Computed values

r²SCAN gives Li2BC (P3m1) an E_form of -0.32 eV atom⁻¹. GGA-PBE gives the thulium cobalt nickel boride Tm3Co4Ni3B2 (#160) an E_form of -0.47 eV atom⁻¹. r2SCAN+U predicts that RbFeSi2O6 (P1) has an E_form of -2.63 eV atom⁻¹. r2SCAN+rVV10 predicts that the cadmium thallium antimonide Cd3Tl2Sb3 (#12) has an E_form of -0.10 eV atom⁻¹. r²SCAN gives La5Nb3N10 (P4mm) an E_form of -1.49 eV atom⁻¹. GGA-PBE gives the titanium sulfide Ti9S10 (#187) an E_form of -1.44 eV atom⁻¹. r2SCAN+rVV10 gives Cs3Bi2Cl9 (P-3m1) an E_form of -1.79 eV atom⁻¹. r2SCANh predicts that Ag2GeS3 (#36) has an E_form of -0.33 eV atom⁻¹. In experiments on it, the formation enthalpy is -198 kJ/mol (298 K, EMF).